First-principles data

intermetallic Nb3V3Ru2 (C2/m) (2/2 SL) was studied in DFT (r2SCAN), where its mean bond length at the Nb site for 8-fold coordination equals 2.733 Å and its mean bond length at the V site for 8-fold coordination equals 2.653 Å.